Calculated properties

transition-state theory on optB88-vdW//r²SCAN+rVV10 predicts that bis(acetylacetonato)dicarbonylruthenium adsorbed on a full inhibitor layer of (dimethylamino)trimethylsilane (bound by SiMe3(NMe2) + H* → SiC3H9* + C2H7N; 2.8 per nm²), less one molecule per cell, on a-SiO2 slab with 4.1 surface OH per nm² (1.45 nm² cell) (remark: not checked against measurements; crowded by its periodic images; one patch of a glass that a learned potential made; the slab has a lower form; with estimated vibrations) has a Arrhenius activation energy of molecular desorption (250 °C) of 0.89 eV, a log10 of the rate constant of molecular desorption in s⁻¹ (150 °C) of 8.1, a log10 of the rate constant of molecular desorption in s⁻¹ (250 °C) of 10.2 and a log10 of the rate constant of molecular desorption in s⁻¹ (350 °C) of 11.5.
LAK on r²SCAN geometries predicts that an O atom (of a hydroxyl; neighbours Ga at 1.87 Å (which has 4 O), Zn at 2.01 Å (4 O); H at 0.969 Å; 0.97 Å from the defect) at interstitial H (charge -1; as a hydroxyl; nearest metals Ga at 2.4 Å, Zn at 2.5 Å, Zn at 2.9 Å, Zn at 2.9 Å and Ga at 3.1 Å) in a-InGaZnO4 obtained at a quenching rate of 3 K ps⁻¹ (remark: such values missed their lab check; a learned potential made the glass; metals trap two of the electrons, and in HSE06 such forms are almost never as stable as charge +1) has a quadrupole coupling C_Q of ¹⁷O of -7.25 MHz and a field-gradient asymmetry η of 0.67.
rev-vdW-DF2 gives the band of the scissor of NH2 bonded to Si (one mode per cell) at the reacting site after the step NH3(g) → NH2* + H* (at two bonded surface atoms (bare Si and bare Si)) on otherwise H-covered Si(110) (1.3 nm² cell) (remark: the product may have lower forms) a harmonic wavenumber of 1522 cm-1.
transition-state theory on ωB97M-V//r²SCAN+rVV10 predicts that the reaction OH* + HexSH → C6H13S* + H2O (HexSH = hexanethiol) on a-HfO2 slab with 6.7 surface OH per nm² (1.19 nm² cell, gas at 10 Pa) (remark: r2SCAN+rVV10 missed its lab check on sticking probabilities; a higher saddle may lie on the way; an approximate top, which may be no true saddle; one patch of a glass that a learned potential made) has a Arrhenius activation energy of the reaction from the adsorbed state (250 °C) of 0.51 eV, a log10 of the rate constant of the reaction from the adsorbed state in s⁻¹ (250 °C) of 7.5, a log10 of the reverse rate constant in s⁻¹ (250 °C) of 8.6 and a log10 of the reaction probability per collision (250 °C) of 0.0.